Simulation summary

At the DFT (r2SCAN) level, the (10-10) face of Au5Ag (space group P-62m, No. 189) (8.6 Å slab) shows an electron work function of 5.01 eV.
At the GAM level, the (110) face of TiW2CrN2 (space group P4mm, No. 99) (8.4 Å slab) shows an electron work function of 3.79 eV.
At the r2SCAN+D3(BJ) level, the (110) face of Y5PtTe4 (space group I4/mmm, No. 139) (11.9 Å slab) shows an electron work function of 3.10 eV.
According to OFR2, the (001) face of AuIn (space group Cmcm, No. 63) (12.8 Å slab) has an electron work function of 4.29 eV.